HSEsol gives Se substituting for Te in Hf6NiTe2 (P31m) (1 in 6) a density of states within about 0.4 eV of the Fermi level of 0.460 states/eV per atom. BLYP predicts that Pb4Sr2Te3Se3 (C2/m) has a calculated band gap of 1.11 eV.